PbSnSSe [P4/mmm] by DFT (LDA) => lattice parameter a 4.153 Å, c-axis length 5.893 Å, theoretical density 7.138 g cm⁻³, mean nearest-neighbor separation 2.937 Å, average distance from Se to its 6 nearest neighbors 2.940 Å
ordered Sn<sub>0.25</sub>Si<sub>0.75</sub> [R3m], Bi<sub>Si</sub> (next to 4 Si), doped with 8.33% bismuth by DFT-PBEsol => lattice parameter a 4.126 Å, c-axis length 19.89 Å, mean dopant-site bond length (CN = 4) 2.708 Å, per-atom volume change ΔV/V<sub>0</sub> 4.787 %
cubic BSb by DFT-PBE => lattice parameter a 5.280 Å, theoretical density 5.981 g cm⁻³, mean nearest-neighbor separation 2.286 Å, average distance from Sb to its 4 nearest neighbors 2.286 Å
MoTa<sub>2</sub>CN<sub>2</sub> [Amm2] by DFT-PBE => lattice parameter a 2.902 Å, unit cell dimension b 9.173 Å, c-axis length 5.184 Å, theoretical density 11.98 g cm⁻³, mean nearest-neighbor separation 2.069 Å, average distance from C to its 5 nearest neighbors 2.150 Å
2H-InCuO<sub>2</sub> [P6<sub>3</sub>/mmc] by DFT-PBEsol => lattice parameter a 3.310 Å, c-axis length 11.54 Å
NbHf<sub>3</sub>N<sub>4</sub> [C2/m] by DFT-PBE => lattice parameter a 10.54 Å, unit cell dimension b 3.186 Å, c-axis length 5.583 Å, theoretical density 12.33 g cm⁻³, mean nearest-neighbor separation 2.232 Å, lattice angle β of the conventional cell 100.5 deg
ordered Si<sub>0.5</sub>Sn<sub>0.5</sub> [Pmm2] by DFT-PBE => lattice parameter a 4.261 Å, unit cell dimension b 4.298 Å, c-axis length 12.16 Å
CoGe [Pm-3m] by DFT-PBEsol => lattice parameter a 2.882 Å, theoretical density 9.124 g cm⁻³, mean nearest-neighbor separation 2.496 Å, average distance from Ge to its 8 nearest neighbors 2.496 Å; vs lab value: CoGe (Ni3Sn4 type, C2/m): density = 8.24 g/cm³ (pycnometric)
Sc<sub>5</sub>GaN<sub>6</sub> [P-3m1], C<sub>N</sub> (site 3 of 3), doped with 4.17% carbon by DFT (LDA) => lattice parameter a 3.130 Å, c-axis length 15.10 Å, mean dopant-site bond length (CN = 6) 2.168 Å, per-atom volume change ΔV/V<sub>0</sub> 0.495 %
β-Ge<sub>3</sub>N<sub>4</sub> [P6<sub>3</sub>/m] by DFT (LDA) => lattice parameter a 7.997 Å, c-axis length 3.062 Å; vs lab value: a = 8.028, c = 3.077 Å (β)
Ni<sub>2</sub>CoSi<sub>6</sub> [Immm] by DFT-PBE => lattice parameter a 3.816 Å, unit cell dimension b 5.400 Å, c-axis length 11.43 Å
Ru [Fm-3m] by DFT-r2SCAN => lattice parameter a 3.791 Å
Ti<sub>2</sub>AuYO<sub>6</sub> [Pmn2<sub>1</sub>] by DFT-PBEsol => lattice parameter a 7.310 Å, unit cell dimension b 5.967 Å, c-axis length 5.370 Å, theoretical density 6.771 g cm⁻³, mean nearest-neighbor separation 1.942 Å, average distance from Au to its 3 nearest neighbors 2.225 Å
SrHfSbBi [R3m] by DFT-PBEsol => lattice parameter a 4.254 Å, c-axis length 22.80 Å, theoretical density 8.322 g cm⁻³, mean nearest-neighbor separation 3.014 Å, minimum interatomic distance 2.909 Å
Cu2O [Cmme], Cl substituting for O, under +2.4% of biaxial strain in the (110) plane, 1 in 8 by DFT-PBE => lattice parameter a 6.243 Å, unit cell dimension b 6.239 Å, c-axis length 4.412 Å, mean dopant-site bond length (CN = 4) 2.225 Å, per-atom volume change ΔV/V<sub>0</sub> 6.964 %
rhombohedral Cr2S3 [R-3], Br substituting for S, 1 in 18 by DFT-r2SCAN => lattice parameter a 5.993 Å, c-axis length 17.06 Å, mean dopant-site bond length (CN = 4) 2.658 Å, per-atom volume change ΔV/V<sub>0</sub> 2.577 %
NbTi<sub>2</sub>HfN<sub>4</sub> [P3m1], Bi<sub>Ti</sub> (site 1 of 2), 1 in every 8 substituted by DFT-PBE => lattice parameter a 3.055 Å, c-axis length 10.76 Å, mean dopant-site bond length (CN = 6) 2.368 Å, per-atom volume change ΔV/V<sub>0</sub> 4.250 %
ordered Ge<sub>0.25</sub>Si<sub>0.75</sub> [P3m1], As<sub>Ge</sub>, doped with 25% arsenic by DFT-PBE => lattice parameter a 3.904 Å, c-axis length 6.396 Å, mean dopant-site bond length (CN = 4) 2.455 Å, per-atom volume change ΔV/V<sub>0</sub> -0.013 %
Al<sub>6</sub>WTi [C2/m] by DFT-PBE => lattice parameter a 9.278 Å, unit cell dimension b 3.801 Å, c-axis length 7.674 Å
δ′-Ti<sub>2</sub>N, O<sub>N</sub>, 1 in every 10 substituted by DFT-PBE => lattice parameter a 4.147 Å, c-axis length 8.852 Å, mean dopant-site bond length (CN = 6) 2.089 Å, per-atom volume change ΔV/V<sub>0</sub> -0.166 %
B-Nb2O5 [C2/c], W substituting for Nb, 1 in 8 by DFT-PBE => lattice parameter a 12.92 Å, unit cell dimension b 4.941 Å, c-axis length 5.597 Å, mean dopant-site bond length (CN = 6) 1.972 Å, per-atom volume change ΔV/V<sub>0</sub> -0.257 %
PdTe<sub>2</sub> [Pa-3] by DFT-PBEsol => lattice parameter a 6.576 Å, theoretical density 8.446 g cm⁻³, mean nearest-neighbor separation 2.716 Å, minimum interatomic distance 2.716 Å; vs lab value: PdTe2 (Cd(OH)2 (C6) type, P-3m1): density = 8.33 g/cm³ (single crystal, pycnometry)
NbTa<sub>2</sub>C<sub>3</sub> [I4/mmm], N<sub>C</sub> (next to 4 Nb and 2 Ta), 1 in every 15 substituted by DFT-PBEsol => lattice parameter a 3.138 Å, c-axis length 13.32 Å, mean dopant-site bond length (CN = 6) 2.252 Å, per-atom volume change ΔV/V<sub>0</sub> -0.250 %
beta-MoSi<sub>2</sub>, Bi<sub>Si</sub>, 1 in every 18 substituted by DFT-r2SCAN => lattice parameter a 4.653 Å, c-axis length 6.656 Å, mean dopant-site bond length (CN = 10) 2.766 Å, per-atom volume change ΔV/V<sub>0</sub> 4.318 %
CdPbS<sub>2</sub> [Pmn2<sub>1</sub>], Bi<sub>Pb</sub>, doped with 12.5% bismuth by DFT-PBEsol => lattice parameter a 3.878 Å, unit cell dimension b 7.119 Å, c-axis length 6.803 Å, mean dopant-site bond length (CN = 6) 2.857 Å, per-atom volume change ΔV/V<sub>0</sub> -0.626 %
VTiO<sub>4</sub> [Pc] by DFT-PBEsol => lattice parameter a 5.410 Å, unit cell dimension b 4.555 Å, c-axis length 5.393 Å, theoretical density 4.490 g cm⁻³, mean nearest-neighbor separation 1.851 Å, lattice angle β of the conventional cell 115.0 deg
Ni<sub>5</sub>Fe<sub>2</sub>Mn [C222] by DFT-PBEsol => lattice parameter a 4.923 Å, unit cell dimension b 7.119 Å, c-axis length 4.955 Å
Al<sub>2</sub>Li<sub>3</sub> [R-3m], Sn<sub>Al</sub>, biaxial ε<sub>∥</sub> = +1% in (0001) ({111} in cubic indices), 1/14 substitution by DFT-PBEsol => lattice parameter a 4.486 Å, c-axis length 14.15 Å, mean dopant-site bond length (CN = 14) 2.995 Å, per-atom volume change ΔV/V<sub>0</sub> 0.419 %
MnMg<sub>3</sub>Te<sub>4</sub> [P-4m2] by DFT (LDA) => lattice parameter a 4.438 Å, c-axis length 12.56 Å
SrSnP [P4/nmm] by DFT-PBEsol => lattice parameter a 4.325 Å, c-axis length 8.891 Å; vs lab value: a = 4.345, c = 8.942 Å (NbCrN type)
Al<sub>8</sub>CoLu<sub>2</sub> [Cmmm] by DFT-PBEsol => lattice parameter a 5.847 Å, unit cell dimension b 5.860 Å, c-axis length 10.93 Å
ordered W<sub>0.5</sub>Mo<sub>0.5</sub>N [Pmn2<sub>1</sub>], O<sub>N</sub> (next to 5 Mo and 1 W), doped with 6.25% oxygen by DFT-PBEsol => lattice parameter a 2.836 Å, unit cell dimension b 11.44 Å, c-axis length 4.912 Å, mean dopant-site bond length (CN = 6) 2.216 Å, per-atom volume change ΔV/V<sub>0</sub> 0.313 %